| crystal | symmetry | system | functional | remark | result |
|---|---|---|---|---|---|
| BeMg3SeTeS2 | #8 | ε_[010] = -1.6%, uniaxial | r2SCAN | - | lowest optical phonon at the zone centre (negative if imaginary) 65.45 cm⁻¹; mean electronic relative permittivity 4.583; long-wavelength refractive index (mean over directions) 2.141 |
| Cd2Mg4S5Se | R3m | - | r2SCAN | - | lowest optical phonon at the zone centre (negative if imaginary) 29.41 cm⁻¹ |
| Mg2SeTe | #123 | - | r2SCAN | - | lowest optical phonon at the zone centre (negative if imaginary) 32.15 cm⁻¹ |
| Ru2PtPd | #123 | - | HSE06 | - | lowest optical phonon at the zone centre (negative if imaginary) 122.1 cm⁻¹ |
| PbTiF6 | #225 | ε_[001] = -1.5%, uniaxial | r2SCAN | - | lowest optical phonon at the zone centre (negative if imaginary) -49.91 cm⁻¹; mean electronic relative permittivity 2.396; long-wavelength refractive index (mean over directions) 1.548; birefringence (extraordinary less ordinary index) 0.001 |
| NbWMo4 | #65 | - | HSE06 | - | lowest optical phonon at the zone centre (negative if imaginary) 160.9 cm⁻¹ |
| HfSnS2Se2 | P-3m1 | - | PET-MAD-S 1.6+D3(BJ) (machine-learned potential) | - | lowest optical phonon at the zone centre (negative if imaginary) 28.20 cm⁻¹ |
| Ta10AgAu | #12 | - | EAM (force field) | doubtful: it relaxed to a cell whose proportions differ from the given one's by over 8% | lowest optical phonon at the zone centre (negative if imaginary) 57.60 cm⁻¹ |